DFT results

Calculations on the vacancy–arsenic complex (V$_\text{C}$–As$_\text{Si}$) in 4H-SiC (hh configuration (C at an h site, Si at an h site), magnetic moment 1 μB in charge state +2 and 0 μB in charge state +1) with DFT (r2SCAN) (remark: such values missed their lab check) yield an emission linewidth at 0 K for electron capture by the +2 charge state of 0.35 eV.

Calculations on the hydrogen–hydrogen complex (H$_\text{i}$–H$_\text{i}$) in monoclinic HfO$_2$ (μ$_{tot}$(q = 0) = 0 μB, μ$_{tot}$(q = -1) = 1 μB) with hybrid DFT (HSE06) (remark: one charge is never the lowest (negative U); one vibration describes it poorly; the host also self-traps holes; such values missed their lab check) yield a photoluminescence linewidth at 0 K for recombination of a valence-band hole with the defect in charge state -1 of 0.66 eV.

Calculations on tantalum substituting for silicon (Ta$_\text{Si}$) in beta-Si$_3$N$_4$ (μ$_{tot}$(q = -1) = 0 μB, μ$_{tot}$(q = -2) = 1 μB) with DD-r²SCAN (remark: the spin is unsure; such values missed their lab check) yield a photoluminescence linewidth at 0 K for recombination of a valence-band hole with the defect in charge state -2 of 0.53 eV.

With HISS, we obtain for Cd on Ga's site next to a vacancy of N in wurtzite GaN (P63mc) (net spin 0 μB at charge +2 and 1 μB at charge +1) (remark: one charge is never the lowest (negative U); such values missed their lab check) an emission linewidth at 0 K for electron capture by the +2 charge state of 0.40 eV.

With hybrid DFT (HSE06), we obtain for Cu on Si's site in diamond cubic Si (Fd-3m) (net spin 0 μB at charge -1 and 1 μB at charge -2) (remark: the spin is unsure; such values missed their lab check) a photoluminescence linewidth at 0 K for recombination of a valence-band hole with the defect in charge state -2 of 0.11 eV.